Calculated properties

BiSn₃Rh₄Ba₂ (P4̄m2, No. 115)
functional: DFT-r2SCAN
formation energy: -0.60 eV/atom

AlZnCu₂Ca (Imm2, No. 44)
functional: DFT-r2SCAN
formation energy: -0.19 eV/atom

Cu₆PtPd (P4/mmm, No. 123)
functional: DFT-r2SCAN
formation energy: -0.13 eV/atom

Sn₂Ti₆ON (C2/m, No. 12)
functional: DFT-r2SCAN
formation energy: -1.16 eV/atom